Simulation summary

Compound & Space group & Functional & Shear modulus [GPa] & Elastic modulus [GPa] & Poisson ratio & ρ$_{calc}$ [g/cm³] & Bulk modulus B [GPa] & A^U \\
\hline
Zr3AuAl3 & Cmcm & r2SCAN & 62.0 & 159 & 0.28 & 6.80 & 121 & 2.1 \\